Relaxed structures from a DFT study of these cases:
- an O vacancy with added H near the interface of Al2O3 on Ga-terminated GaAs(001)
- an O vacancy near the interface of Al2O3 on Ga-terminated GaAs(001)

They can include metastable forms and reference structures, such as a clean host or a free molecule. Learned potentials proposed many of the starting structures, and made any amorphous part.

A periodic cell (Al56As48Ga56H3O94, net moment 1 μB), relaxed in r2SCAN:
257
Lattice="11.3358 0 0 0 11.3358 0 -0.0466 0.1965 31.2178" pbc="T T T"
Ga 8.669 8.705 0.172
Ga 2.576 8.826 0.241
Ga 8.165 2.752 0.273
O 1.731 4.092 0.271
Ga 5.797 5.513 0.337
Ga 0.134 11.259 0.322
Ga 5.272 0.477 0.501
Ga 2.869 2.909 0.993
As 9.825 4.294 1.387
As 1.27 7.153 1.479
As 7.075 7.269 1.494
As 4.112 10.055 1.707
As 9.904 10.059 1.748
As 1.347 1.332 1.918
As 6.974 1.459 1.884
As 4.378 4.443 1.963
Ga 8.472 5.739 2.918
Ga 11.232 2.966 2.989
Ga 2.704 5.843 3.04
Ga 5.622 8.606 3.004
Ga 11.308 8.533 3.055
Ga 8.46 0.042 3.202
Ga 5.712 2.966 3.335
Ga 2.796 11.344 3.297
As 1.342 4.343 4.449
As 9.865 7.119 4.445
As 9.864 1.558 4.504
As 4.182 7.221 4.459
As 7.014 9.952 4.533
As 4.217 1.502 4.612
As 7.152 4.429 4.568
As 1.339 9.918 4.584
Ga 11.276 0.094 5.908
Ga 2.752 2.94 5.935
Ga 11.285 5.742 5.9
Ga 5.61 5.797 5.891
Ga 8.461 8.527 5.908
Ga 5.641 0.07 5.98
Ga 8.494 2.946 5.969
Ga 2.807 8.569 5.967
As 1.358 1.489 7.349
As 4.212 4.356 7.313
As 1.378 7.145 7.34
As 9.873 9.988 7.309
As 7.064 1.514 7.353
As 9.903 4.339 7.373
As 7.029 7.159 7.357
As 4.211 9.992 7.375
Ga 8.481 0.073 8.739
Ga 5.617 2.927 8.744
Ga 11.313 8.595 8.741
Ga 2.785 0.07 8.771
Ga 11.287 2.899 8.779
Ga 8.452 5.732 8.767
Ga 2.805 5.75 8.75
Ga 5.634 8.585 8.784
As 1.399 4.316 10.138
As 9.892 7.167 10.137
As 4.223 1.483 10.155
As 9.874 1.465 10.195
As 7.035 4.316 10.197
As 4.196 7.178 10.189
As 1.378 9.992 10.214
As 7.077 10.007 10.158
Ga 2.777 2.877 11.542
Ga -0.007 5.75 11.523
Ga 5.662 0.075 11.569
Ga 11.304 0.082 11.643
Ga 8.424 2.849 11.613
Ga 5.62 5.769 11.59
Ga 8.501 8.588 11.556
Ga 2.8 8.577 11.66
As 4.167 4.304 12.92
As 9.928 4.298 12.894
As 1.402 1.515 13.037
As 1.347 7.116 13.034
As 7.054 7.229 12.961
As 4.273 10.032 13.016
As 9.9 9.955 13.041
As 7.012 1.439 13.087
Ga 8.505 5.732 14.202
Ga 2.871 0.112 14.439
Ga 5.501 2.92 14.392
Ga 11.299 2.967 14.418
Ga 2.776 5.648 14.393
Ga 0.018 8.593 14.494
Ga 5.673 8.63 14.475
Ga 8.464 11.306 14.484
As 7.07 4.364 15.551
As 4.266 7.043 15.667
As 9.938 1.445 15.785
As 9.779 7.072 15.789
As 1.654 9.871 15.828
As 4.099 1.639 15.969
As 1.348 4.328 15.959
As 7.087 9.965 16.07
Ga 8.274 2.815 16.883
Ga 0.292 0.138 16.967
Ga 5.745 5.732 17.035
Ga 5.779 0.392 17.214
Ga 11.296 5.89 17.29
Ga 8.166 8.043 17.35
Ga 2.99 8.164 17.439
Ga 2.364 2.716 17.609
O 6.998 1.75 17.87
H 5.02 4.727 17.989
O 6.676 7.118 17.968
H 0.468 7.538 17.957
O 1.264 1.251 18.198
O 8.7 3.675 18.439
O 11.093 10.427 18.415
O 4.426 8.476 18.614
O 4.739 11.24 18.672
Al 11.01 8.747 18.836
O 11.206 5.06 18.918
O 9.33 8.07 18.886
O 2.808 3.886 19.001
O 2.191 10.049 19.41
Al 7.52 2.417 19.493
Al 5.823 7.644 19.566
Al 1.066 11.346 19.614
Al 9.996 3.852 19.692
Al 3.864 9.759 19.755
Al 5.193 0.763 20.097
O 6.373 3.774 20.07
Al 4.366 4.043 20.089
Al 1.36 4.753 20.114
O 4.888 6.046 20.186
O 1.844 6.61 20.24
O 6.903 0.756 20.314
O 9.108 2.298 20.311
O 0.314 3.178 20.361
O 7.319 6.9 20.428
O 6.131 9.303 20.489
Al 8.837 7.715 20.621
O 11.256 8.58 20.591
O 4.341 2.22 20.685
Al 7.219 5.186 20.813
O 10.871 11.29 20.79
O 9.028 4.896 20.87
Al 3.439 6.684 21.015
O 1.821 0.949 21.052
O 3.85 8.423 21.106
O 8.734 9.382 21.18
Al 7.33 10.517 21.229
O 4.27 10.998 21.179
O 3.049 4.668 21.272
Al 9.725 1.144 21.379
Al 0.554 7.078 21.406
O 0.293 5.303 21.65
Al 10.403 9.81 21.619
Al 0.884 2.27 21.717
Al 3.384 1.165 21.808
O 9.851 7.129 22.072
O 8.544 0.275 22.247
Al 5.019 9.291 22.197
Al 9.974 5.268 22.403
O 6.733 5.207 22.526
O 10.748 1.872 22.642
O 2.128 2.807 22.867
O 3.515 6.567 22.898
O 6.453 10.352 22.866
Al 2.943 4.522 23.046
O 1.03 7.695 23.011
O 6.019 7.886 23.031
O 6.657 2.126 23.27
O 9.004 3.871 23.333
Al 5.369 6.203 23.321
O 10.747 9.712 23.345
O 3.97 0.866 23.452
Al 7.214 3.807 23.518
O 4.598 4.396 23.618
O 3.7 9.42 23.563
Al 7.64 0.365 23.774
Al 10.627 7.621 23.842
Al 2.629 7.938 23.788
Al 9.827 2.478 24.031
O 10.635 5.827 24.036
Al 7.111 8.888 24.081
O 1.482 0.714 24.298
Al 5.315 1.634 24.277
Al 3.07 10.905 24.448
Al 0.373 10.695 24.488
Al 1.529 2.603 24.641
O 2.007 4.487 24.593
O 8.23 10.206 24.584
O 8.77 7.823 24.688
O 8.746 1.41 24.859
O 11.146 3.101 24.988
O 1.754 9.703 25.016
O 5.276 6.301 25.076
O 6.404 0.521 25.225
O 6.791 4.222 25.165
Al 4.979 4.471 25.403
Al 10.873 4.824 25.42
O 4.65 2.663 25.515
O 2.322 7.206 25.475
Al 9.468 9.398 25.513
O 11.011 8.18 25.583
O 6.093 8.971 25.621
O 10.599 10.792 25.84
O 3.973 11.402 25.935
Al 2.24 5.492 26.047
Al 1.326 8.481 26.237
O 9.382 5.142 26.342
Al 5.839 7.348 26.338
Al 7.78 1.168 26.435
O 2.02 2.324 26.397
Al 5.636 10.538 26.376
Al 8.952 7.109 26.51
Al 3.692 1.736 26.61
Al 7.589 4.584 26.714
O 3.751 4.883 26.666
O 0.617 5.262 26.768
O 7.326 6.516 26.812
O 7.919 2.8 27.055
O 8.864 8.922 27.107
O 4.609 7.243 27.594
Al 10.533 11.101 27.568
O 6.674 11.503 27.623
O 9.069 0.697 27.816
Al 0.859 2.311 27.795
O 6.054 4.538 27.819
O 2.083 9.029 27.761
O 4.822 9.851 27.853
O 0.698 0.565 28.034
O 10.674 3.174 28.006
O 9.933 6.927 28.008
Al 10.401 5.189 28.115
O 4.349 1.687 28.222
Al 4.516 5.549 28.278
Al 9.012 2.671 28.444
Al 3.741 8.549 28.395
O 11.004 9.709 28.519
O 8.639 4.527 28.775
Al 9.651 8.558 28.773
Al 4.834 11.324 28.78
Al 1.422 10.363 28.926
O 1.86 2.846 29.141
O 3.051 5.382 29.15
Al 7.694 11.465 29.227
Al 6.961 4.874 29.306
O 3.023 11.301 29.303
Al 3.14 1.728 29.545
O 0.109 5.361 29.594
O 5.7 6.058 29.745
O 8.424 9.85 29.723
Al 1.719 4.585 29.814
O 8.285 1.858 29.89
O 3.515 8.485 30.074
O 6.012 11.457 30.094
H 10.773 0.963 30.408
O 9.789 7.734 30.48
O 1.174 10.145 30.71
O 6.901 4.229 30.938
O 3.95 1.98 31.065
Ga 10.862 6.271 31.148

A periodic cell (Al56As48Ga56H3O94, net moment 1 μB), relaxed in r2SCAN:
257
Lattice="11.3358 0 0 0 11.3358 0 -0.0466 0.1965 31.2178" pbc="T T T"
Ga 8.668 8.703 0.168
Ga 2.568 8.825 0.237
Ga 8.166 2.747 0.268
O 1.729 4.089 0.272
Ga 5.797 5.506 0.336
Ga 0.13 11.258 0.32
Ga 5.272 0.473 0.501
Ga 2.866 2.906 0.996
As 9.823 4.29 1.385
As 1.266 7.15 1.477
As 7.074 7.264 1.491
As 4.109 10.049 1.704
As 9.901 10.056 1.746
As 1.344 1.328 1.918
As 6.975 1.456 1.881
As 4.376 4.439 1.964
Ga 8.47 5.734 2.918
Ga 11.229 2.961 2.991
Ga 2.701 5.839 3.041
Ga 5.618 8.6 3.004
Ga 11.304 8.528 3.054
Ga 8.458 0.038 3.203
Ga 5.711 2.96 3.334
Ga 2.794 11.339 3.297
As 9.862 7.114 4.445
As 9.861 1.552 4.508
As 1.339 4.338 4.45
As 4.178 7.216 4.462
As 7.01 9.947 4.533
As 4.215 1.496 4.612
As 7.15 4.423 4.568
As 1.336 9.912 4.582
Ga 11.275 0.086 5.91
Ga 2.751 2.934 5.936
Ga 11.28 5.736 5.903
Ga 5.607 5.79 5.892
Ga 8.457 8.521 5.909
Ga 5.637 0.064 5.983
Ga 8.49 2.939 5.972
Ga 2.801 8.564 5.971
As 4.21 4.349 7.316
As 1.37 7.14 7.344
As 9.872 9.978 7.311
As 1.357 1.482 7.35
As 7.06 1.507 7.357
As 9.898 4.334 7.377
As 7.025 7.151 7.358
As 4.206 9.986 7.378
Ga 8.481 0.065 8.739
Ga 2.781 0.063 8.778
Ga 5.613 2.919 8.753
Ga 11.285 2.892 8.778
Ga 2.802 5.746 8.751
Ga 8.443 5.723 8.774
Ga 5.63 8.578 8.785
Ga 11.303 8.584 8.753
As 1.395 4.311 10.135
As 4.222 1.474 10.165
As 9.872 1.458 10.194
As 7.028 4.308 10.208
As 4.193 7.172 10.19
As 9.878 7.157 10.151
As 1.373 9.984 10.22
As 7.078 9.997 10.156
Ga 2.775 2.879 11.542
Ga -0.018 5.732 11.528
Ga 11.295 0.075 11.646
Ga 8.423 2.836 11.619
Ga 5.611 5.766 11.601
Ga 8.483 8.579 11.573
Ga 5.673 11.401 11.573
Ga 2.8 8.57 11.663
As 4.16 4.301 12.934
As 9.926 4.274 12.905
As 1.393 1.52 13.031
As 1.34 7.107 13.025
As 7.039 7.217 12.987
As 4.29 10.016 13.017
As 9.885 9.956 13.046
As 7.022 1.423 13.099
Ga 8.525 5.731 14.212
Ga 2.913 0.156 14.395
Ga 5.516 2.916 14.389
Ga 11.292 2.947 14.448
Ga 2.714 5.606 14.4
Ga -0.013 8.564 14.478
Ga 5.673 8.627 14.518
Ga 8.444 11.272 14.525
As 7.081 4.358 15.552
As 4.235 6.989 15.672
As 1.665 9.903 15.73
As 9.944 1.402 15.822
As 9.779 7.084 15.784
As 4.111 1.653 15.969
As 1.277 4.356 15.987
As 7.09 9.925 16.133
Ga 8.279 2.803 16.887
Ga 0.338 0.11 16.991
Ga 5.739 5.69 17.055
Ga 5.782 0.389 17.222
Ga 3.091 8.302 17.322
Ga 11.271 6.003 17.378
Ga 8.229 7.961 17.446
Ga 2.372 2.775 17.576
O 6.987 1.757 17.878
H 0.722 7.445 17.918
H 5.005 4.66 17.983
O 6.639 7.075 17.974
O 1.333 1.271 18.191
O 8.701 3.66 18.446
O 0.025 10.354 18.455
O 4.442 8.509 18.599
O 4.717 11.268 18.697
O 11.212 5.034 18.936
O 9.338 7.787 18.867
O 2.799 3.915 19.003
Al 0.896 8.897 19.01
Al 7.522 2.435 19.496
O 2.222 10.028 19.55
Al 1.09 0.126 19.632
Al 5.822 7.617 19.558
Al 9.993 3.858 19.699
Al 4.003 9.782 19.795
Al 5.194 0.814 20.112
O 6.379 3.798 20.071
Al 4.362 4.088 20.076
Al 1.352 4.748 20.11
O 4.845 6.046 20.155
O 1.829 6.663 20.229
O 6.904 0.769 20.311
O 9.093 2.327 20.35
O 0.308 3.16 20.371
O 7.271 6.92 20.492
Al 8.852 7.684 20.529
O 6.083 9.336 20.461
O 0.09 8.614 20.584
O 4.343 2.268 20.7
Al 7.226 5.197 20.829
O 10.882 11.338 20.755
O 9.029 4.92 20.875
Al 3.425 6.691 21.027
O 1.844 0.981 21.064
O 3.872 8.425 21.114
O 8.758 9.379 21.077
Al 7.346 10.51 21.202
O 4.276 11.044 21.196
O 3.025 4.702 21.274
Al 9.722 1.152 21.388
Al 0.522 7.073 21.428
Al 10.438 9.796 21.505
Al 0.879 2.282 21.74
O 0.317 5.285 21.663
Al 3.398 1.217 21.836
O 9.92 7.156 22.012
O 8.543 0.261 22.233
Al 5.034 9.277 22.232
Al 9.985 5.275 22.397
O 6.724 5.2 22.538
O 10.75 1.862 22.661
O 2.142 2.813 22.873
O 3.519 6.578 22.908
O 6.473 10.333 22.854
O 1.042 7.674 23.032
O 6.022 7.88 23.047
Al 2.932 4.546 23.052
O 6.66 2.127 23.268
O 9.012 3.873 23.33
Al 5.369 6.2 23.336
O 10.758 9.716 23.269
O 3.976 0.882 23.472
Al 7.223 3.805 23.521
O 4.583 4.4 23.632
O 3.712 9.426 23.573
Al 7.644 0.358 23.762
Al 10.636 7.652 23.817
Al 2.628 7.95 23.805
Al 9.827 2.482 24.039
O 10.613 5.851 24.025
Al 7.129 8.879 24.087
O 1.482 0.716 24.289
Al 5.327 1.643 24.288
Al 0.364 10.69 24.439
Al 3.069 10.913 24.451
Al 1.53 2.608 24.645
O 1.986 4.504 24.592
O 8.236 10.211 24.586
O 8.763 7.83 24.673
O 8.743 1.411 24.853
O 11.148 3.112 24.989
O 1.748 9.699 24.988
O 5.277 6.3 25.089
O 6.405 0.515 25.219
O 6.794 4.224 25.165
Al 4.982 4.472 25.415
Al 10.878 4.841 25.404
O 4.664 2.665 25.532
O 2.323 7.217 25.49
Al 9.467 9.4 25.515
O 11.005 8.195 25.566
O 6.1 8.971 25.625
O 10.608 10.792 25.814
O 3.969 11.401 25.943
Al 2.236 5.502 26.051
Al 1.318 8.496 26.231
O 9.385 5.147 26.33
Al 5.843 7.35 26.346
Al 7.782 1.164 26.428
O 2.024 2.329 26.395
Al 5.637 10.537 26.376
Al 8.955 7.106 26.502
Al 3.695 1.736 26.615
Al 7.594 4.584 26.715
O 3.742 4.883 26.668
O 0.611 5.272 26.765
O 7.33 6.517 26.815
O 7.918 2.797 27.047
O 8.861 8.92 27.102
Al 10.541 11.105 27.545
O 4.608 7.245 27.597
O 6.676 11.503 27.62
O 9.074 0.695 27.802
Al 0.86 2.314 27.792
O 6.048 4.54 27.81
O 2.083 9.042 27.75
O 4.824 9.85 27.855
O 0.7 0.569 28.024
O 10.674 3.177 28.001
O 9.94 6.931 27.999
Al 10.407 5.192 28.104
O 4.349 1.687 28.228
Al 4.51 5.55 28.279
Al 9.013 2.67 28.435
Al 3.736 8.551 28.39
O 11.004 9.712 28.501
O 8.631 4.529 28.756
Al 9.652 8.56 28.767
Al 4.831 11.323 28.783
Al 1.42 10.366 28.921
O 1.859 2.846 29.141
O 3.042 5.386 29.148
Al 7.695 11.463 29.222
Al 6.955 4.871 29.298
O 3.02 11.301 29.304
Al 3.138 1.728 29.548
O 0.104 5.357 29.592
O 5.693 6.051 29.744
O 8.426 9.85 29.718
Al 1.715 4.584 29.815
O 8.287 1.856 29.881
O 3.502 8.484 30.068
O 6.013 11.455 30.093
H 10.774 0.966 30.406
O 9.788 7.734 30.473
O 1.166 10.143 30.705
O 6.903 4.226 30.93
O 3.949 1.977 31.068
Ga 10.857 6.269 31.146

A periodic cell (Al56As48Ga56H3O94, charge -1), relaxed in r2SCAN:
257
Lattice="11.3358 0 0 0 11.3358 0 -0.0466 0.1965 31.2178" pbc="T T T"
Ga 8.675 8.711 0.173
Ga 2.579 8.831 0.229
Ga 8.172 2.753 0.272
O 1.727 4.086 0.282
Ga 5.806 5.521 0.344
Ga 0.143 11.265 0.32
Ga 5.278 0.478 0.486
Ga 2.882 2.907 0.985
As 9.836 4.293 1.385
As 1.282 7.155 1.474
As 7.091 7.271 1.499
As 4.125 10.052 1.696
As 9.918 10.061 1.746
As 1.366 1.327 1.916
As 6.983 1.453 1.877
As 4.388 4.44 1.961
Ga 8.49 5.738 2.918
Ga 11.251 2.964 2.982
Ga 2.718 5.843 3.036
Ga 5.637 8.608 3.002
Ga 11.325 8.534 3.052
Ga 8.476 0.044 3.199
Ga 5.729 2.964 3.33
Ga 2.816 11.34 3.292
As 1.363 4.337 4.441
As 9.887 7.116 4.441
As 9.887 1.555 4.499
As 4.201 7.219 4.454
As 7.034 9.95 4.528
As 4.238 1.498 4.605
As 7.172 4.426 4.563
As 1.362 9.913 4.579
Ga 11.302 0.089 5.906
Ga 2.779 2.937 5.931
Ga 11.308 5.734 5.893
Ga 5.633 5.796 5.889
Ga 8.485 8.527 5.904
Ga 5.664 0.069 5.976
Ga 8.523 2.947 5.964
Ga 2.83 8.565 5.968
As 1.388 1.485 7.342
As 7.094 1.513 7.338
As 4.241 4.351 7.309
As 1.402 7.13 7.329
As 9.902 9.98 7.305
As 9.934 4.337 7.37
As 7.059 7.155 7.35
As 4.242 9.986 7.369
Ga 8.513 0.079 8.728
Ga 5.661 2.927 8.741
Ga 2.834 5.745 8.749
Ga -0.002 8.567 8.737
Ga 2.818 0.064 8.767
Ga -0.011 2.897 8.778
Ga 8.482 5.73 8.769
Ga 5.671 8.585 8.783
As 4.275 1.473 10.137
As 1.432 4.315 10.14
As 7.124 10.009 10.146
As 9.902 1.471 10.181
As 7.078 4.311 10.196
As 4.237 7.168 10.175
As 9.913 7.156 10.151
As 1.411 9.962 10.183
Ga 2.845 2.88 11.523
Ga 0.001 5.718 11.546
Ga 5.723 0.079 11.566
Ga 8.483 2.867 11.634
Ga 5.667 5.772 11.591
Ga 2.839 8.563 11.645
Ga 8.534 8.602 11.577
Ga -0.018 11.376 11.591
As 1.449 1.456 12.922
As 4.244 4.289 12.917
As 9.961 4.289 12.96
As 1.38 7.111 13.009
As 7.076 7.247 12.969
As 4.336 10.011 12.986
As 7.079 1.434 13.087
As 9.938 9.968 13.055
Ga 2.953 0.149 14.341
Ga 2.775 5.599 14.346
Ga 8.553 5.816 14.261
Ga 0.045 2.821 14.372
Ga 5.611 2.925 14.411
Ga 0.048 8.568 14.496
Ga 5.713 8.645 14.516
Ga 8.49 11.303 14.54
As 7.141 4.379 15.591
As 4.253 6.992 15.644
As 1.721 9.943 15.739
As 9.97 1.422 15.829
As 1.408 4.216 15.847
As 9.919 7.106 15.836
As 4.118 1.648 15.894
As 7.131 9.951 16.133
Ga 9.066 3.546 16.766
Ga 0.346 0.143 16.988
Ga 10.848 5.141 17.053
Ga 5.77 5.716 17.052
Ga 5.655 0.331 17.18
Ga 3.052 8.336 17.205
Ga 8.295 7.971 17.458
Ga 2.428 2.745 17.56
O 6.647 7.141 17.949
H 5.009 4.728 17.99
H 1.485 7.907 17.976
O 1.352 1.283 18.195
O 6.197 1.743 18.355
O 8.604 3.469 18.539
O 11.283 10.424 18.46
O 4.253 8.376 18.599
O 4.594 11.048 18.603
O 11.166 4.924 18.906
O 9.395 7.836 18.891
O 2.792 3.893 18.982
Al 0.772 8.987 19.084
Al 7.43 2.419 19.509
O 2.143 10.043 19.542
Al 5.812 7.572 19.557
Al 1.066 0.176 19.653
Al 5.306 0.835 19.774
Al 9.941 3.784 19.785
Al 3.922 9.731 19.754
Al 4.364 4.023 20.081
Al 1.305 4.708 20.082
O 6.339 3.817 20.154
O 4.841 6.057 20.177
O 1.773 6.616 20.233
O 6.938 0.615 20.377
O 0.266 3.086 20.421
O 6.065 9.207 20.45
O 8.975 2.339 20.502
O 7.296 6.871 20.451
Al 8.862 7.652 20.537
O 4.357 2.183 20.576
O 0.046 8.629 20.651
O 10.868 11.347 20.793
O 9.019 4.91 20.911
Al 7.218 5.183 20.874
Al 3.385 6.67 20.998
O 1.87 0.961 21.101
O 3.772 8.416 21.116
O 8.729 9.324 21.12
O 4.354 10.96 21.09
Al 7.308 10.429 21.214
O 3.02 4.661 21.258
Al 9.683 1.14 21.442
Al 0.494 7.049 21.441
Al 10.374 9.82 21.568
Al 3.525 1.065 21.679
O 0.291 5.254 21.667
Al 0.88 2.236 21.8
O 9.909 7.126 22.035
Al 4.984 9.269 22.174
O 8.587 0.163 22.301
Al 9.975 5.257 22.426
O 6.729 5.211 22.583
O 10.734 1.822 22.72
O 2.032 2.893 22.937
O 3.472 6.557 22.896
O 6.446 10.289 22.86
Al 2.875 4.553 23.046
O 1.014 7.659 23.047
O 5.969 7.863 23.035
O 6.656 2.117 23.262
Al 5.328 6.186 23.317
O 10.721 9.7 23.324
O 3.955 0.869 23.39
O 9.003 3.867 23.372
Al 7.215 3.793 23.533
O 3.672 9.43 23.549
O 4.545 4.396 23.607
Al 7.626 0.343 23.771
Al 10.619 7.644 23.833
Al 2.611 7.94 23.785
Al 9.816 2.474 24.077
O 10.605 5.843 24.051
Al 7.074 8.88 24.068
Al 5.287 1.638 24.237
O 1.464 0.73 24.307
Al 3.034 10.925 24.408
Al 0.339 10.709 24.458
O 1.969 4.543 24.638
O 8.175 10.202 24.634
Al 1.503 2.638 24.667
O 8.753 7.825 24.678
O 8.714 1.406 24.878
O 11.122 3.112 25.043
O 1.721 9.715 24.993
O 5.239 6.284 25.078
O 6.362 0.525 25.209
O 6.75 4.194 25.177
Al 4.933 4.461 25.383
Al 10.878 4.846 25.431
O 4.603 2.655 25.482
O 2.325 7.234 25.5
Al 9.443 9.396 25.511
O 10.988 8.182 25.593
O 6.052 8.957 25.611
O 10.578 10.793 25.828
O 3.939 11.4 25.906
Al 2.233 5.525 26.082
Al 1.306 8.506 26.224
Al 5.814 7.337 26.327
Al 5.604 10.535 26.342
Al 7.747 1.17 26.43
O 2.004 2.333 26.413
O 9.371 5.141 26.353
Al 8.94 7.104 26.504
Al 3.669 1.725 26.59
Al 7.564 4.582 26.706
O 3.742 4.879 26.689
O 0.602 5.289 26.802
O 7.307 6.51 26.795
O 7.907 2.801 27.067
O 8.847 8.916 27.11
O 4.6 7.24 27.602
Al 10.516 11.1 27.556
O 6.646 11.503 27.614
O 9.045 0.685 27.821
Al 0.847 2.312 27.803
O 6.058 4.537 27.846
O 2.068 9.044 27.754
O 4.8 9.856 27.832
O 0.678 0.568 28.034
O 10.666 3.174 28.024
O 9.907 6.925 28.019
Al 10.398 5.194 28.121
O 4.342 1.691 28.199
Al 4.523 5.546 28.29
Al 3.727 8.556 28.38
Al 9.004 2.679 28.45
O 10.99 9.713 28.517
O 8.649 4.526 28.805
Al 9.64 8.559 28.768
Al 4.844 11.333 28.752
Al 1.412 10.372 28.916
O 1.853 2.844 29.151
O 3.073 5.365 29.187
Al 7.694 11.464 29.213
Al 6.972 4.883 29.319
O 3.022 11.307 29.291
Al 3.145 1.731 29.531
O 0.115 5.369 29.6
O 8.416 9.849 29.726
Al 1.72 4.581 29.824
O 5.719 6.077 29.756
O 8.283 1.856 29.894
O 3.507 8.483 30.06
O 6.01 11.459 30.08
H 10.779 0.981 30.418
O 9.794 7.741 30.484
O 1.174 10.149 30.703
O 6.904 4.232 30.95
O 3.96 1.984 31.051
Ga 10.866 6.278 31.149
